Simulation summary

Q: What does r2SCAN+rVV10 give for the Sn3As4 (101) surface [I-42m] (remark: may be polar)?
A: The surface energy is 0.7 J/m².